| crystal | functional | remark | shortest adatom–Se bond length at the saddle point of the hop with the lowest activation energy [angstrom] | adatom height at the transition state of the easiest hop, relative to the clean surface's outermost atom [angstrom] | Bader charge at the transition state of the lowest-barrier hop [e] | absolute value of the Hirshfeld-projected spin moment on the adatom, easiest-hop TS [μB] |
|---|---|---|---|---|---|---|
| single Ag atom adsorbed on monolayer 1T-HfSe2 | r2SCAN+rVV10 | may depend on the cell and k-mesh | 2.53 | 1.54 | 0.47 | 0.00 |